We ran r2SCAN on CaAg2Au4 (space group I4/mmm) and found that its ΔH_f is -0.38 eV/atom. We ran r2SCAN on KCmS4 (space group P4/nbm) and found that its magnitude of C_Q(S) is 43.1 MHz and its highest pure quadrupole resonance frequency of sulfur is 21.6 MHz.